Crystal  Symmetry  System  Method  Remark  Result  experimental value
cubic Laves phase SrPd₂  Fd3̄m, no. 227  neutral interstitial hydrogen (Hᵢ), 24-atom cell  r2SCAN  -  density of states within about 0.4 eV of the Fermi energy 0.387 states/eV per atom  -
Pd₂Ni₃Ir₃Si₈  Cm, no. 8  -  PBEsol  -  density of states within about 0.4 eV of the Fermi energy 0.262 states/eV per atom; alloy formation enthalpy from the Pm parent compounds PdNi₃Si₄ and PdIr₃Si₄ -7.472 meV per atom  -
Rh2O3(II)-type diindium trioxide  -  -  PBE  -  calculated bandgap 0.9 eV  In2O3 (Ia-3): optical gap 3.7 eV
γ′-Cu₃Al (100) surface  -  4.2 Å film  PET-MAD-S 1.6 (machine-learned potential)  -  surface energy σ 1.6 J/m^2  -
InAlAsSb  P3m1  neutral As vacancy, 36-atom cell  PBEsol  -  density of states within about 0.4 eV of the Fermi energy 0.190 states/eV per atom  -
Cs2SnI6  Fm-3m  Bi substituting for Sn, 1 in 4  PBEsol  -  substitution energy 0.3 eV  -
Ti2Ta2Si3Ge  Pm  -  rev-vdW-DF2  -  density of states within about 0.4 eV of the Fermi energy 0.575 states/eV per atom  -
ordered WS₀.₇₅Se₁.₂₅  P3m1, no. 156  neutral tungsten vacancy (VW) (site 2 of 4), 36-atom cell  PBE+D3(BJ)  -  average nearest-neighbor outward relaxation at the defect site -0.013 Å; max. displacement of host atoms 0.116 Å  -
Cu3Ti-type Cu₃Sn (100) surface  -  4.3 Å film  PBEsol  -  mean nearest-neighbour (NN) spacing 2.585 Å; film thickness (nucleus to nucleus) 2.634 Å; shortest interatomic distance 2.520 Å  -
NbCoSn  I4̄m2, no. 119  under -1.5% of biaxial strain in the (001) plane  PBEsol  -  calculated widest band gap in the vicinity of the Fermi level 0.994 eV; calculated energy gap between occupied and unoccupied states 0.994 eV  -
FePtNi2  Pmmm  (110) surface, 4.2 Å film  LDA  -  density of states within about 0.2 eV of the Fermi energy 1.091 states/eV per atom; spin polarization around the Fermi energy -58.52 %; maximum spin magnetic moment on a single atom 3.012 μB  -
WTiC₂  -  film with its surfaces parallel to the (112̄0) planes, about 8 Å thick ({110} on the underlying cubic axes)  RPBE  -  density of states within about 0.2 eV of the Fermi energy 0.506 states/eV per atom  -
BiSb₃S₃Te₃  -  neutral sulfur vacancy (VS) (next to 2 Bi and 1 Sb) in a sheet, 20-atom cell  HSE06@PBE  doubtful  electron affinity χ 4.2 eV  -
β-Ge3N4  P63/m  (0001) surface, 7.8 Å film  HSE06@PBE  -  calculated direct band gap 1.767 eV  -
ordered Mg₀.₇₅Zn₀.₂₅O (110) surface  P4/mmm, no. 123  6.3 Å film  PBEsol  -  ionization potential (IP) 4.8 eV  -
Pd₂InSb (100) surface  Pmn2₁, no. 31  3.9 Å film  r2SCAN  doubtful: it includes the strain energy of another functional's geometry  surface energy σ 0.9 J/m^2  -